Computed values

[r²SCAN] ZnWO4 (P2/c), +2.4% uniaxial strain along [001]: total energy per atom referenced to zero strain = 4.091 meV per atom, longitudinal stress in uniaxial tension (+) or compression (−) = 5.004 GPa
[rVV10] YTeBr (#59), (001) in-plane biaxial strain of -1%: total energy per atom referenced to zero strain = 1.910 meV per atom, mean in-plane stress (negative in compression) = -0.890 GPa